When rhombohedral Sc$_{4}$PdCu$_{2}$Ga [R$\bar{3}$m] ((11$\bar{2}$0) biaxial strain, ε = +0.5%) is calculated with DFT (PBEsol), the density of states within about 0.2 eV of the Fermi level is 0.747 states/eV per atom, the energy relative to the unstrained cell is 0.389 meV/atom and the mean in-plane stress, positive in tension is 0.877 GPa. We ran mBEEF on tetragonal Sc$_{4}$Au$_{3}$Cu [P4/mmm] and found that its density of states within about 0.2 eV of the Fermi level is 0.611 states/eV per atom. We ran rev-vdW-DF2 on CsCl-type LuZn ((001) biaxial strain, ε = -0.8%) and found that its density of states within about 0.2 eV of the Fermi level is 0.875 states/eV per atom, its mean Fermi velocity is 3.908 10⁵ m/s, its energy relative to the unstrained cell is 1.443 meV/atom and its mean in-plane stress, positive in tension is -0.566 GPa. When Fe2Rh3Pt2Ni [Pmm2] (on the lattice of Fe2Co3Pt2Ni) is calculated with DFT-LDA (remark: doubtful), the density of states within about 0.2 eV of the Fermi level is 1.464 states/eV per atom. When tetragonal Ni$_{3}$Au [I4/mmm] is calculated with DFT (PBEsol), the density of states within about 0.2 eV of the Fermi level is 1.683 states/eV per atom, the spin polarisation near the Fermi level is -76.81 % and the largest spin moment on one atom is 0.534 μB. We ran MS-B86bl on rhombohedral Hf$_{2}$Se$_{3}$ [R$\bar{3}$] and found that its density of states within about 0.2 eV of the Fermi level is 0.372 states/eV per atom. When orthorhombic In$_{2}$LaPt [Cmcm] (same cell size and shape as Mg$_{2}$LaPt) is calculated with r²SCAN+SOC, the density of states within about 0.2 eV of the Fermi level is 0.621 states/eV per atom. When triclinic ZnCdAs$_{8}$ [P$\bar{1}$] is calculated with r2SCAN meta-GGA, the density of states within about 0.2 eV of the Fermi level is 0.052 states/eV per atom. We ran DFT (PBEsol) on tetragonal HfIr$_{2}$Cu [P4/mmm] and found that its density of states within about 0.2 eV of the Fermi level is 0.794 states/eV per atom, its mean Fermi velocity is 3.194 10⁵ m/s, its shear modulus (Hill average) is 114.8 GPa, its Young's modulus (Hill average) is 299.0 GPa, its elastic constant C11 is 370.4 GPa and its elastic constant C12 is 181.0 GPa. We ran HSE06 hybrid DFT on tetragonal Ti$_{2}$Ge [I4/mcm] and found that its density of states within about 0.2 eV of the Fermi level is 0.373 states/eV per atom. When hexagonal Hf$_{6}$Sb$_{2}$As [P$\bar{6}$2m] is calculated with optB88-vdW, the density of states within about 0.2 eV of the Fermi level is 0.839 states/eV per atom. When Ba2Pb2As2O [I4/mmm] is calculated with DFT-LDA, the density of states within about 0.2 eV of the Fermi level is 0.155 states/eV per atom. When tetragonal SnCd$_{4}$SeTe$_{4}$ [I4/mmm] is calculated with DFT (PBEsol), the density of states within about 0.2 eV of the Fermi level is 0.273 states/eV per atom. We ran HSE06 hybrid DFT on Au4In3Sb [Cmmm] and found that its density of states within about 0.2 eV of the Fermi level is 0.334 states/eV per atom. When cubic Li$_{2}$PdAl [F$\bar{4}$3m] is calculated with DFT (PBEsol) (remark: doubtful), the density of states within about 0.2 eV of the Fermi level is 0.366 states/eV per atom and the mean Fermi velocity is 8.544 10⁵ m/s. We ran r2SCAN meta-GGA on monoclinic Pd$_{2}$PtGa$_{2}$ [C2] and found that its density of states within about 0.2 eV of the Fermi level is 0.189 states/eV per atom. We ran r²SCAN+rVV10 on trigonal B$_{4}$NP$_{2}$Sb [P3m1] and found that its density of states within about 0.2 eV of the Fermi level is 0.109 states/eV per atom. When monoclinic Hg$_{5}$S$_{2}$Se$_{2}$Te [C2/m] (same cell size and shape as Pb$_{5}$S$_{2}$Se$_{2}$Te) is calculated with SOGGA (remark: doubtful: a control may not isolate what it is meant to, or may not be quite as described), the density of states within about 0.2 eV of the Fermi level is 0.216 states/eV per atom. We ran OFR2 on Ge2Si2C [Imm2] and found that its density of states within about 0.2 eV of the Fermi level is 0.085 states/eV per atom. When WFe2Pt [I-4m2] is calculated with HSEsol, the density of states within about 0.2 eV of the Fermi level is 0.385 states/eV per atom, the spin polarisation near the Fermi level is -31.18 % and the largest spin moment on one atom is 2.905 μB. When cubic VReFe$_{4}$ [F$\bar{4}$3m] ((001)-plane biaxial strain: +2%, cell clamped out of plane) is calculated with r2SCAN meta-GGA (remark: doubtful), the density of states within about 0.2 eV of the Fermi level is 0.936 states/eV per atom, the spin polarisation near the Fermi level is -43.32 %, the largest spin moment on one atom is 2.747 μB, the orbital moment of the most magnetic element is 0.063 μB, the energy relative to the unstrained cell is 11.04 meV/atom and the mean in-plane stress, positive in tension is 6.910 GPa. When monoclinic La$_{3}$Pd$_{2}$Ge$_{4}$ [C2/m] (+1% [010] uniaxial strain, lateral dimensions fixed) is calculated with DFT (PBEsol), the density of states within about 0.2 eV of the Fermi level is 0.548 states/eV per atom, the energy relative to the unstrained cell is 0.976 meV/atom and the uniaxial stress, positive in tension is 1.536 GPa. We ran HSE06 hybrid DFT on tetragonal NbNi$_{2}$Si$_{2}$ [I4/mmm] and found that its density of states within about 0.2 eV of the Fermi level is 0.275 states/eV per atom. We ran DFT (PBEsol) on hexagonal CaRh$_{3}$Ge$_{2}$ [P6/mmm] (uniaxial strain ∥ [0001]: -1%) (remark: doubtful: the k-mesh, or the interpolation on it, may be too coarse) and found that its density of states within about 0.2 eV of the Fermi level is 0.314 states/eV per atom. We ran r2SCAN meta-GGA on YSc2Se3 [P-3m1] (on the lattice of YSc2S3) and found that its density of states within about 0.2 eV of the Fermi level is 0.450 states/eV per atom. We ran MS-PBEl on PtMo2Se2Te4 [P-6m2] (+1% biaxial strain in the (0001) plane) and found that its density of states within about 0.2 eV of the Fermi level is 0.354 states/eV per atom. When orthorhombic Ta$_{2}$Al$_{3}$ [Cmcm] is calculated with DFT (PBEsol), the density of states within about 0.2 eV of the Fermi level is 0.586 states/eV per atom. We ran DFT-LDA on tetragonal NbPt$_{2}$Co [P4/mmm] and found that its density of states within about 0.2 eV of the Fermi level is 0.424 states/eV per atom and its mean Fermi velocity is 2.772 10⁵ m/s. When tetragonal CoGaGe [P4/nmm] is calculated with BLYP, the density of states within about 0.2 eV of the Fermi level is 0.418 states/eV per atom, the spin polarisation near the Fermi level is 21.32 % and the largest spin moment on one atom is 0.497 μB. When tetragonal Hf$_{5}$AlRh$_{4}$ [P4/mmm] (under 6 GPa) is calculated with LDA (VWN), the density of states within about 0.2 eV of the Fermi level is 0.786 states/eV per atom. We ran DFT (PBEsol) on orthorhombic Rh$_{4}$PdNi [Amm2] (same cell size and shape as Co$_{4}$PdNi) and found that its density of states within about 0.2 eV of the Fermi level is 1.460 states/eV per atom. When tetragonal yttrium platinum borocarbide [I4/mmm] is calculated with DFT (PBEsol), the density of states within about 0.2 eV of the Fermi level is 0.359 states/eV per atom, the shear modulus (Hill average) is 89.05 GPa, the Young's modulus (Hill average) is 235.7 GPa, the elastic constant C11 is 326.9 GPa, the elastic constant C12 is 193.8 GPa and the elastic constant C13 is 142.7 GPa.